First-principles data

DFT (PBEsol) gives the band of the C-H stretch of CH3 bonded to Si (one mode per cell) on amorphous SiO2 with 4.1 Si-CH3 per nm² (slab model with a cell area of 1.5 nm²) (remark: not checked against measurements; one small patch, and a learned potential made the glass) an integrated IR absorption intensity per cell, polarised along the surface normal of 1.1 km/mol.
DFT (PBEsol) gives the band of the Si-Si stretch of Si bonded to C, two O and Si (mixed with the motion of the slab's own bonds; one mode per cell) at the reacting site after the step Si-H* + Si(nPr)(OMe)3 → Si-Si(nPr)(OMe)2* + MeOH on H-passivated Si(100)-2×1 surface made up of H–Si–Si–H dimers (slab model with a cell area of 1.2 nm²) (remark: not checked against measurements; the product may have lower forms; rough, from few k-points) an infrared band strength per cell, summed over the two in-plane axes of 16 km/mol.
DFT (PBEsol) gives the band of the twist of NH2 bonded to Hf and Si (one mode per cell) at the reacting site after the step N-H* + Hf(NEtMe)4 → N-Hf(NEtMe)3* + HNEtMe on β-Si3N4(0001) covered with NH2 (6.0 nm⁻²) and NH (6.0 nm⁻²) (slab model with a cell area of 1.5 nm²) (remark: not checked against measurements; the product may have lower forms) an integrated IR absorption intensity per cell, polarised along the surface normal of 1.0 km/mol.